Q: What does r2SCAN+rVV10 give for ZrTaSe4 (space group P2/m, monoclinic)?
A: The colour parameter L* is 68, the CIELAB a* is -1, the colour coordinate b* is 16 and the chroma (C*_ab) is 16.

Task: estimate the DFT (r2SCAN) result for La2CuAg2 (space group Amm2, orthorhombic).
Answer: colour parameter L* 80, CIELAB a* 1, colour coordinate b* 15 and chroma (C*_ab) 16

Task: estimate the r2SCAN+rVV10 result for La8Ge3AsTe4 (space group R-3m, rhombohedral).
Answer: colour parameter L* 63, CIELAB a* -1, colour coordinate b* -4 and chroma (C*_ab) 4

Q: What does DFT (r2SCAN) give for TiMnGe (space group P-62m, hexagonal)?
A: The colour parameter L* is 76, the CIELAB a* is 8, the colour coordinate b* is 3 and the chroma (C*_ab) is 8.

Q: What does DFT (r2SCAN) give for Fe4Al3Si (space group P4/mmm, tetragonal)?
A: The colour parameter L* is 74, the CIELAB a* is 1, the colour coordinate b* is 2 and the chroma (C*_ab) is 3.

Task: estimate the DFT (r2SCAN) result for Sr2Pt3ZnAs4 (space group P-4m2, tetragonal).
Answer: colour parameter L* 69, CIELAB a* 6, colour coordinate b* 3 and chroma (C*_ab) 7

Task: estimate the DFT (r2SCAN) result for YScS (space group P3m1, trigonal).
Answer: colour parameter L* 70, CIELAB a* -1, colour coordinate b* 2 and chroma (C*_ab) 2

Task: estimate the DFT (r2SCAN) result for CaVMnP2 (space group I-4m2, tetragonal).
Answer: colour parameter L* 70, CIELAB a* -3, colour coordinate b* 0.00 and chroma (C*_ab) 3

Q: What does r2SCAN+U give for CuAsTeO6 (space group P-31c)?
A: The colour parameter L* is 44, the CIELAB a* is 9, the colour coordinate b* is 2 and the chroma (C*_ab) is 10.

Q: What does DFT (r2SCAN) give for Ni8ZnSi2 (space group C2/m)?
A: The colour parameter L* is 81, the CIELAB a* is 1, the colour coordinate b* is 8 and the chroma (C*_ab) is 8.

Task: estimate the DFT (r2SCAN) result for ordered Ta2W0.5Mo0.5 (space group P4/mmm, tetragonal).
Answer: colour parameter L* 77, CIELAB a* 1, colour coordinate b* 1 and chroma (C*_ab) 2

Q: What does DFT (r2SCAN) give for Sr2Pt4Ge3Bi (space group P-4m2)?
A: The colour parameter L* is 79, the CIELAB a* is -3, the colour coordinate b* is 9 and the chroma (C*_ab) is 9.

Q: What does DFT (r2SCAN) give for Ba2Co2Ge2C (space group P-1, triclinic)?
A: The colour parameter L* is 70, the CIELAB a* is 1, the colour coordinate b* is 3 and the chroma (C*_ab) is 4.

Task: estimate the DFT (r2SCAN) result for MgAg2Ga3 (space group Pmc21, orthorhombic).
Answer: colour parameter L* 90, CIELAB a* 1, colour coordinate b* -1 and chroma (C*_ab) 2

Q: What does DFT (r2SCAN) give for MgIrCuZn (space group Pmmm, orthorhombic)?
A: The colour parameter L* is 77, the CIELAB a* is 3, the colour coordinate b* is 2 and the chroma (C*_ab) is 3.

Task: estimate the DFT (r2SCAN) result for Hf4GaC2Te (space group P-6m2, hexagonal).
Answer: colour parameter L* 73, CIELAB a* 3, colour coordinate b* 6 and chroma (C*_ab) 7

Q: What does DFT (r2SCAN) give for AuSc4SeS2 (space group P2/m, monoclinic)?
A: The colour parameter L* is 76, the CIELAB a* is 0.00, the colour coordinate b* is 9 and the chroma (C*_ab) is 9.

Q: What does r2SCAN+rVV10 give for La2GeP (space group Cmcm, orthorhombic)?
A: The colour parameter L* is 67, the CIELAB a* is -1, the colour coordinate b* is -1 and the chroma (C*_ab) is 1.

Q: What does DFT (r2SCAN) give for ZrTa4Mo5 (space group P4/mmm, tetragonal)?
A: The colour parameter L* is 77, the CIELAB a* is 2, the colour coordinate b* is 3 and the chroma (C*_ab) is 3.

Q: What does DFT (r2SCAN) give for Ba2GaSi (space group Amm2)?
A: The colour parameter L* is 70, the CIELAB a* is 1, the colour coordinate b* is -3 and the chroma (C*_ab) is 4.

Q: What does DFT (r2SCAN) give for IrPt2Zn3 (space group Cmmm, orthorhombic)?
A: The colour parameter L* is 80, the CIELAB a* is 0.00, the colour coordinate b* is 4 and the chroma (C*_ab) is 4.

Task: estimate the DFT (r2SCAN) result for Ca3Ni4Si4N3 (space group I4/mmm, tetragonal).
Answer: colour parameter L* 64, CIELAB a* -1, colour coordinate b* 1 and chroma (C*_ab) 1

Task: estimate the DFT (r2SCAN) result for Nb3AsS3 (space group P63/m, hexagonal).
Answer: colour parameter L* 71, CIELAB a* -1, colour coordinate b* 4 and chroma (C*_ab) 4

Q: What does DFT (r2SCAN) give for LaRhAuSi2 (space group I-4m2, tetragonal)?
A: The colour parameter L* is 73, the CIELAB a* is 0.00, the colour coordinate b* is 5 and the chroma (C*_ab) is 5.

Q: What does DFT (r2SCAN) give for TiPd6Cu (space group P4/mmm, tetragonal)?
A: The colour parameter L* is 86, the CIELAB a* is -1, the colour coordinate b* is 2 and the chroma (C*_ab) is 2.

Q: What does DFT (r2SCAN) give for Ba2Ir2InSn3 (space group Cm, monoclinic)?
A: The colour parameter L* is 71, the CIELAB a* is 4, the colour coordinate b* is 3 and the chroma (C*_ab) is 5.

Q: What does DFT (r2SCAN) give for BaNi2Sb2 (space group P21/m, monoclinic)?
A: The colour parameter L* is 65, the CIELAB a* is 8, the colour coordinate b* is 0.00 and the chroma (C*_ab) is 8.

Q: What does DFT (r2SCAN) give for NiAu3As8 (space group R-3)?
A: The colour parameter L* is 81, the CIELAB a* is 0.00, the colour coordinate b* is -1 and the chroma (C*_ab) is 1.

Q: What does r2SCAN+rVV10 give for Ba2AuAs2 (space group C2/m, monoclinic)?
A: The colour parameter L* is 69, the CIELAB a* is 2, the colour coordinate b* is -1 and the chroma (C*_ab) is 2.

Q: What does DFT (r2SCAN) give for La2RhIrGa4 (space group Amm2, orthorhombic)?
A: The colour parameter L* is 78, the CIELAB a* is 1, the colour coordinate b* is 4 and the chroma (C*_ab) is 4.

Task: estimate the DFT (r2SCAN) result for Ba2Pt4AuGe3 (space group P-4m2, tetragonal).
Answer: colour parameter L* 77, CIELAB a* -7, colour coordinate b* 9 and chroma (C*_ab) 11

Task: estimate the DFT (r2SCAN) result for ordered Ta0.5Nb2.5Ir (space group P-4m2, tetragonal).
Answer: colour parameter L* 84, CIELAB a* -1, colour coordinate b* 1 and chroma (C*_ab) 1